First-principles data

With PBE0-D3(BJ)//ωB97X-D3(BJ), we obtain for the gas-phase protolysis TaH3Cp2 + CH3CH2OH → TaH2(CH3CH2O)Cp2 + H2 (remark: the same calculation in ωB97M-V missed its lab check on transition metals' reaction enthalpies) a reaction enthalpy at 298 K of -12.4 kJ/mol.
Calculations on the gas-phase oxidative addition Rh(EtCp) + HF → RhH(EtCp)F with ωB97M-V//ωB97X-D3(BJ) (remark: this method missed its lab check on transition metals' reaction enthalpies) yield a reaction enthalpy at 298 K of -110.0 kJ/mol, a Gibbs energy of reaction at 100 °C and 1 bar of -51.1 kJ/mol, a Gibbs energy of reaction at 200 °C and 1 bar of -35.0 kJ/mol, a Gibbs energy of reaction at 300 °C and 1 bar of -18.9 kJ/mol and a Gibbs energy of reaction at 400 °C and 1 bar of -2.9 kJ/mol.
With PBE0-D3(BJ)//ωB97X-D3(BJ), we obtain for the gas-phase formation of Ru(NH2)2F3 and HF from Ru(NH2)F4 and NH3 by protonolysis (remark: the same calculation in ωB97M-V missed its lab check on transition metals' reaction enthalpies) a reaction enthalpy at 298 K of -65.6 kJ/mol.
With ωB97M-V//ωB97X-D3(BJ), we obtain for the gas-phase ligand exchange CuCl + Ga(CH3)3 → Cu(CH3) + Ga(CH3)2Cl (remark: not checked against measurements) a reaction enthalpy at 298 K of -3.5 kJ/mol, a Gibbs energy of reaction at 100 °C and 1 bar of -4.4 kJ/mol, a Gibbs energy of reaction at 200 °C and 1 bar of -5.0 kJ/mol, a Gibbs energy of reaction at 300 °C and 1 bar of -5.6 kJ/mol and a Gibbs energy of reaction at 400 °C and 1 bar of -6.1 kJ/mol.
Calculations on the gas-phase reaction of Ta(N(CH3)2)5 with OH to form Ta(CH3NCH2)(N(CH3)2)4 and H2O with PW6B95-D3(BJ)//ωB97X-D3(BJ) (remark: the same calculation in ωB97M-V missed its lab check on transition metals' reaction enthalpies) yield a reaction enthalpy at 298 K of -130.3 kJ/mol.
Calculations on the oxidative addition reaction IrCl(CO)3 + CH4 → IrH(CH3)Cl(CO)3 in the gas phase with ωB97M-V//ωB97X-D3(BJ) (remark: this method missed its lab check on transition metals' reaction enthalpies) yield a reaction enthalpy at 298 K of 39.3 kJ/mol, a Gibbs energy of reaction at 100 °C and 1 bar of 91.2 kJ/mol, a Gibbs energy of reaction at 200 °C and 1 bar of 105.4 kJ/mol, a Gibbs energy of reaction at 300 °C and 1 bar of 119.4 kJ/mol and a Gibbs energy of reaction at 400 °C and 1 bar of 133.3 kJ/mol.
Calculations on the exchange reaction MoO2F2(g) + SiH(CH3)3(g) → MoH(O)2F(g) + SiF(CH3)3(g) with PW6B95-D3(BJ)//ωB97X-D3(BJ) (remark: not checked against measurements) yield a reaction enthalpy at 298 K of -28.3 kJ/mol.
With PW6B95-D3(BJ)//ωB97X-D3(BJ), we obtain for the gas-phase formation of TaBrCl4 and HCl from TaCl5 and HBr by protonolysis (remark: the same calculation in ωB97M-V missed its lab check on transition metals' reaction enthalpies) a reaction enthalpy at 298 K of 0.8 kJ/mol.
Calculations on the gas-phase ligand exchange TaH3Cp2 + Zn(C2H5)2 → TaH2(C2H5)Cp2 + ZnH(C2H5) with ωB97M-V//ωB97X-D3(BJ) (remark: not checked against measurements) yield a reaction enthalpy at 298 K of 38.9 kJ/mol, a Gibbs energy of reaction at 100 °C and 1 bar of 45.9 kJ/mol, a Gibbs energy of reaction at 200 °C and 1 bar of 46.9 kJ/mol, a Gibbs energy of reaction at 300 °C and 1 bar of 47.6 kJ/mol and a Gibbs energy of reaction at 400 °C and 1 bar of 48.3 kJ/mol.
With r²SCAN-D4//ωB97X-D3(BJ), we obtain for the exchange reaction SiHF3(g) + SiH4(g) → SiH2F2(g) + SiH3F(g) (remark: not checked against measurements) a reaction enthalpy at 298 K of 39.1 kJ/mol.
Calculations on the vapor-phase conversion of Si(OCH3)4 and CH3 into Si(OCH2)(OCH3)3 and CH4 by an abstraction mechanism with ωB97M-V//ωB97X-D3(BJ) yield a reaction enthalpy at 298 K of -34.6 kJ/mol, a Gibbs energy of reaction at 100 °C and 1 bar of -37.3 kJ/mol, a Gibbs energy of reaction at 200 °C and 1 bar of -38.2 kJ/mol, a Gibbs energy of reaction at 300 °C and 1 bar of -39.2 kJ/mol and a Gibbs energy of reaction at 400 °C and 1 bar of -40.1 kJ/mol.
With ωB97M-V//ωB97X-D3(BJ), we obtain for the gas-phase ligand exchange WOF4 + Al(CH3)2Cl → WOClF3 + Al(CH3)2F (remark: not checked against measurements) a reaction enthalpy at 298 K of 4.5 kJ/mol, a Gibbs energy of reaction at 100 °C and 1 bar of -0.6 kJ/mol, a Gibbs energy of reaction at 200 °C and 1 bar of -1.9 kJ/mol, a Gibbs energy of reaction at 300 °C and 1 bar of -3.2 kJ/mol and a Gibbs energy of reaction at 400 °C and 1 bar of -4.6 kJ/mol.